- HfTi3O8 [I-42m]: DFT (PBEsol) (remark: doubtful: the cell and its end members may not have kept one structure) energy of mixing from HfO2 and TiO2 in the P42/nmc structure -8.674 meV/atom
- TiHf3O8 [I-42m, #121]: optB88-vdW (remark: doubtful: the cell and its end members may not have kept one structure) energy of mixing from HfO2 and TiO2 in the P42/nmc structure -27.79 meV/atom
- TiHfO4 [I41/a, #88]: r2SCAN0 (remark: doubtful: it includes the strain energy of another functional's geometry) energy of mixing from HfO2 and TiO2 in the P42/nmc structure -71.02 meV/atom